Simulation summary

Compound & Case & Theory & Result \\
\hline
m-HfO$_{2}$ & W substitutional on Hf paired with a La substitutional on Hf, 0 charge state, S = 1/2, symmetry close to C1 & r2SCAN on HSE06 geometries & net spin on all the Hf atoms 0.04 electrons; net spin on all the La atoms 0.00 electrons; net spin on all the O atoms 0.23 electrons; net spin on all the W atoms 0.72 electrons \\
hafnon (HfSiO$_{4}$) & La substitutional on Hf paired with a La substitutional on Hf, q = -1, S = 1/2, ~C_2h & DD-PBE0 on HSE06 geometries & net spin on all the Hf atoms -0.01 electrons; net spin on all the La atoms 0.02 electrons; net spin on all the O atoms 1.01 electrons; net spin on all the Si atoms -0.02 electrons \\